Computed values

| crystal | space group | case | functional | result |
|---|---|---|---|---|
| ordered Al$_{1.5}$Ga$_{0.5}$Se$_{3}$ | No. 146 | - | WC | directionally averaged hole effective mass (harmonic mean) 0.491 m0 |
| TiNiAl2 | Pmc21 | +3% biaxial strain in the (100) plane, other dimensions held | PET-MAD-S 1.6 (machine-learned potential) | energy relative to the unstrained structure 20.50 meV per atom; mean in-plane stress σ$_{∥}$ (positive = tensile) 7.088 GPa |